DFT results

r2SCAN run on IrPd5Al6 in Immm finished: density of states at the Fermi level = 0.35 per eV per atom
r2SCAN run on VRu3 in Pmm2 finished: real permittivity ε′ at 633 nm = -0.80, ε″(633 nm) = 48
r²SCAN+rVV10 run on C4H5EuN2O7S in P21/c finished: slope of ln(magnetic moment) vs. ln(volume) = 0.05, bulk modulus = 35.2 GPa
r2SCAN run on Ce2Fe17N3 in R-3m finished: N 2p orbital occupancy per atom = 4.2, occupied N 2p band centre relative to EF = -5.26 eV
r2SCAN run on HgCr(SeO4)2 in C2/m finished: mean atomic volume = 14 Å³ per atom
r2SCAN run on Ba3Y4O9 in R32 finished: me* = 1.10 m₀
r2SCAN run on Ti6Pd5Ge in Cmmm finished: nearest-neighbour Ti–Ge distance = 2.77 Å, nearest-neighbour Ti–Pd distance = 2.77 Å
r2SCAN run on AgBi6O4(AsO4)4 in P-1 finished: me* (DOS) = 4.0 m₀, conduction-band effective DOS at room temperature = 2e+20 per cm³, energy offset of the next same-spin conduction band = 2.81 eV, absolute energy difference between the majority- and minority-spin conduction band edges = 2.87 eV, effective mass of a hole (m*h) = 14 m₀, density-of-states mass md* for holes = 6.7 m₀